MoAl2Cu3 [C2]
functional: GGA-PBEsol
remark: doubtful: the cell and its end members may not have kept one structure
excess enthalpy over a mechanical mixture of R32 MoAl₅ and R32 MoCu₅: -34.41 meV atom⁻¹